formula & symmetry & system & theory & remark & result & experimental value \\
\hline
FeCoB2 & Pmn21 & - & DFT-PBEsol & - & volume per atom 7.6 Å3/atom & - \\
WMoSe$_{4}$ (tungsten molybdenum selenide) & - & V$_{\mathrm{W}}^{0}$ in a sheet, 36-atom cell, chemical potentials of the pure elements & DFT-PBE & doubtful: it includes the strain energy of another functional's geometry & defect formation enthalpy ΔH$_{f}$ 5.53 eV & - \\
Nb2WCN2 & P3m1 & (11-20) surface, 4.4 Å film & DFT (r2SCAN) & - & N(E) within ~0.2 eV of E$_{F}$ 0.662 states/eV per atom & - \\
beta-AgI & No. 186 & Se$_{\mathrm{I}}$, sublattice concentration 1/18 & DFT-PBEsol & - & ΔE$_{sub}$ 1.24 eV & - \\
MgSiO$_{3}$ (100) surface & No. 12 & 5.2 Å slab & DFT-PBEsol & - & surface energy σ 1.07 J/m^2 & - \\
ε-FeSi-type NiSi (001) surface & - & 8.9 Å slab & DFT-PBE & doubtful: it includes the strain energy of another functional's geometry & surface energy σ 0.78 J/m^2 & - \\
Bi$_{3}$SbS$_{2}$Te$_{4}$ & No. 8 & - & PET-OMat-S (machine-learned potential) & doubtful: it relaxed to a cell whose proportions differ from the given one's by over 8% & E$_{form}$ -0.23 eV/atom & - \\
cubic Ti$_{2}$C (001) surface & - & 6.5 Å slab & DFT-PBE & - & calculated energy gap 0.00 eV & - \\
Ta5VC6 & C2/m & (100) surface, 13.2 Å film & DFT-PBEsol & - & electron work function 3.68 eV & - \\
HfZrSi2 & P21/m & (100) surface, 10.6 Å film & DFT-PBE & - & surface energy σ 1.81 J/m^2 & - \\
w-BN & P63mc & (11-20) surface, 3.8 Å film & HSE06@PBE & - & conduction band minimum below the vacuum level 3.51 eV & BN (cubic, F-43m): electron affinity -0.3 eV \\
wurtzite AlN & No. 186 & V$_{\mathrm{N}}^{0}$, -1.5% biaxial strain in the (0001) plane, 36-atom supercell & DFT-PBE & doubtful & net magnetic moment of the simulation cell (spin only) 0.999 μ_B & - \\
tetragonal BaO$_{2}$ (001) surface & No. 139 & 13.7 Å slab & DFT-PBEsol & - & calculated energy gap 2.11 eV & - \\
CsAsF$_{6}$ & No. 148 & - & HSE06@PBE & - & calculated E$_{g}$^dir 8.272 eV & - \\
Ta-Co-Ni compound Ta$_{8}$CoNi$_{3}$ & No. 89 & - & DFT-PBE & - & density 14.84 g cm⁻³; average nearest-neighbour interatomic distance 2.564 Å; a 6.204 Å; c 4.892 Å; avg. distance from Co to its 10 NNs 2.587 Å; avg. distance from Ni to its 10 NNs 2.600 Å & - \\
In6SbAs4P & Cm & neutral Sb interstitial, 36-atom cell & DFT-PBE & - & calculated energy gap between occupied and unoccupied states 0.000 eV & - \\